{"compound": "molybdenum disilicide", "space_group": "I4/mmm, #139", "system": "freestanding [100]-oriented nanowire, 1.06 nm in diameter,, 21-atom Mo7Si14 repeat unit", "method": "r²SCAN", "fraction of bulk bonds broken in the ideal cut (bond cutoff 3.13 Å) [%]": 25, "proportion of under-coordinated atoms in the unrelaxed, as-cut geometry [%]": 62}
{"compound": "epitaxial Ru strained to the in-plane lattice of V(110)", "method": "rev-vdW-DF2", "remark": "the same calculation in r2SCAN+rVV10 missed its lab check on wetting", "layer 1 addition energy per atom, relative to the equilibrium bulk metal (negative: wets) [eV]": -0.24, "ΔE per atom for adding monolayer 2 from unstrained bulk metal [eV]": 0.60, "ΔE per atom for adding monolayer 3 from unstrained bulk metal [eV]": 0.29, "areal energy cost of depositing the first monolayer from the bulk metal (negative if favorable) [J/m^2]": -0.62, "binding energy per atom of the first monolayer relative to free atoms (positive = bound) [eV]": 7.40, "energy per film atom to move the first monolayer from on top of the substrate to just below its top layer [eV]": 0.15}
{"compound": "α-quartz germanium dioxide", "space_group": "P3_121, #152", "system": "oxygen vacancy next to the oxygen vacancy (V_O–V_O), charge -1, spin 1/2, about C2 symmetry, nucleus: O with 2 Ge at 1.73 to 1.75 Å, 3.57 Å from the atom with the most spin, mean of 2 alike", "method": "r2SCAN on HSE06 geometries", "e²qQ/h for ¹⁷O [MHz]": -7.38, "site spin magnetisation (Voronoi-cell integration) [electrons]": 0.005}
{"compound": "the second transition state in the aqueous cleavage of the Si-O bond of Si(OH)3-OSn(OH)3 (a cluster model of a silicate of Sn) by H3PO4", "system": "3 further explicit waters, etchant at 1 mol/L, associative path; at this point: H transfer", "method": "ωB97M-V/SMD//B3LYP-D4", "WBI(Si–O_leaving)": 0.71, "IAO partial charge of the central Si [e]": 1.85, "IAO charge q(O) of the leaving atom [e]": -1.02}
{"compound": "a free-standing (100) film of 12 cation layers cut from polar orthorhombic (Pca21) HfO2", "system": "polar axis c, bare", "method": "r2SCAN+rVV10", "remark": "not checked against measurements", "surface stress along the 5.01 Å cell edge (tensile positive) [N/m]": 1.47, "diagonal component of the surface stress tensor perpendicular to the 5.01 Å lattice vector (tension taken as positive) [N/m]": 1.21, "surface shear stress magnitude along the 5.01 Å cell vector [N/m]": 5.83}
{"compound": "amorphous In-Ga-Zn oxide (In:Ga:Zn = 1:1:2)", "system": "O atom (bonded to 2 In and 1 Zn; 3.23 Å from the defect) at an O vacancy holding one H (charge +1; as H on metal; the missing O was bonded to 1 In and 2 Zn; nearest metals Zn at 1.8 Å, Zn at 1.9 Å, In at 2.8 Å, Zn at 2.8 Å and Zn at 3.3 Å)", "method": "r²SCAN", "remark": "such values missed their lab check; a learned potential made the glass", "¹⁷O NMR quadrupolar coupling parameter C_Q [MHz]": 4.67, "EFG asymmetry parameter η": 0.51}
{"compound": "an O vacancy in amorphous Ga-Zn oxide (Ga:Zn = 1:1)", "system": "162-atom sample no. 8", "method": "HSE06 + transition-state theory with r2SCAN prefactors", "remark": "a learned potential made the glass; not checked against measurements", "log10(D [cm²/s]) (q = +2, T = 100 °C)": -30.3, "log10(D [cm²/s]) (q = +2, T = 200 °C)": -23.8, "log10(D [cm²/s]) (q = +2, T = 300 °C)": -19.6, "log10(D [cm²/s]) (q = +2, T = 400 °C)": -16.7}
{"compound": "amorphous In-Ga-Zn-O (In:Ga:Zn = 2:1:3)", "system": "O atom (bonded to 2 In, 1 Ga and 1 Zn; 2.81 Å from the defect) at an O vacancy holding two H (charge 0; as two H on metals; the missing O was bonded to 1 In, 1 Ga and 2 Zn; nearest metals Ga at 1.9 Å, Zn at 2.1 Å, Zn at 2.1 Å, In at 2.4 Å and Zn at 3.3 Å)", "method": "r²SCAN", "remark": "such values missed their lab check; a learned potential made the glass", "¹⁷O NMR quadrupolar coupling parameter C_Q [MHz]": 3.07, "EFG asymmetry parameter η": 0.44}
{"compound": "the reaction CH3N* → CH3* + N* on Co(0001)", "method": "optB88-vdW//rev-vdW-DF2", "remark": "the same calculation in rev-vdW-DF2 missed its lab check", "energy barrier for the surface reaction from the adsorbed initial state [eV]": 1.56}
{"compound": "elementary step Al(CH3)2* + RuCl4* → Al(CH3)2Cl* + RuCl3* on Al-terminated RuAl(100)", "method": "rev-vdW-DF2", "remark": "this method missed its lab check", "E_TS − E_IS, with the reactants adsorbed separately as the initial state [eV]": 0.15}
{"compound": "brookite TiO2 with 2 Pb for Ti and 2 O vacancies in 8 formula units", "system": "most favorable arrangement found, no external stress", "method": "LDA", "remark": "the same calculation in r2SCAN+rVV10 missed its lab check; the rutile cell is probably only metastable; the rutile cell is partly reconstructed; the brookite cell is probably only metastable; the brookite cell is partly reconstructed; these methods wrongly put other TiO2 phases below rutile; the brookite cell's phonons weren't tested", "total energy referenced to the rutile polymorph [meV per formula unit]": -91.2}
{"compound": "pristine surface of amorphous InGaZnO4", "system": "surface Zn atom (bonded to 3 O, and to Cl of the adsorbate; 1.5 Å below the adsorbate-free surface's top heavy atom) beside reacted Cl2 (split into Cl (on Zn) and Cl (on O and Zn)), adsorbed at a surface density of 0.86 × 10¹⁴ per cm²", "method": "HSE06 ΔSCF on r2SCAN+rVV10 geometries", "remark": "its lab check passed, but had no case like this; one small patch, and a learned potential made the glass; its calibration, in a metal, may not carry over; other products may be lower", "Zn 2p3/2 core-level binding energy (CLBE, from the surface's pre-adsorption vacuum level, aligned to one measured peak) [eV]": 1027.61}